When Ga2AlBP4 (R3m, No. 160) (biaxial ε∥ = -0.75%, (11-20) plane) is calculated with PBEsol, the V/N is 18 A^3/atom.